Simulation summary

Calculations on polar orthorhombic (Pca21) Hf0.5Zr0.5O2 with La on 6.25% of the cation sites, Ga on 6.25% of the cation sites and compensating vacancies on 3.12% of the O sites (stress-free, one quasi-random Hf14Zr14La2Ga2O62 cell, uniform polarization reversal with the polar and spacer layers swapping roles) with DFT (PBEsol) (remark: not checked against measurements) yield a switching barrier of 24.4 meV per formula unit, an energy of the reversed state relative to the start, with the dopants left in place of 10.1 meV per formula unit and a spontaneous polarization (half the charge switched along c) of 43.4 μC/cm².
With transition-state theory on r²SCAN+rVV10, we obtain for the reaction Ru(EtCp)(dmpd) → Ru(EtCp)* + dmpd* (Ru(EtCp)(dmpd) = (2,4-dimethylpentadienyl)(ethylcyclopentadienyl)ruthenium) at a full inhibitor layer of acetylacetone (enol) (bound by Hacac → C5H7O2* + ½ H2; 3.4 per nm²) on TiN(100) (clean surface) (1.78 nm² cell, gas at 10 Pa) (remark: not checked against measurements; a surface atom is drawn up, over an unknown barrier; from a constrained structure, not a true saddle; its electronic state is in doubt; with estimated vibrations) a log10 of the prefactor of the reaction from the adsorbed state in s⁻¹ (250 °C) of 13.6 and a log10 of the rate constant of the reaction from the adsorbed state in s⁻¹ (250 °C) of -55.2.